Calculated properties

amorphous InGaZnO4 of low density (4.75 g/cm³), Zn atom (bonded to 4 O; 3.54 Å from the defect) at an O vacancy (charge 0; the missing O was bonded to 1 In and 2 Ga; nearest metals Ga at 1.5 Å, In at 1.9 Å, Ga at 2.7 Å, Zn at 3.2 Å and Zn at 3.3 Å) by r²SCAN (remark: not checked against measurements; a learned potential made the glass; with the core hole its sign may differ) → initial-state Zn 1s core-level shift (CLS) from the mean Zn binding energy in the defect-free film 0.11 eV, Zn 1s BE shift (initial state only, same atom, defective minus pristine) -0.11 eV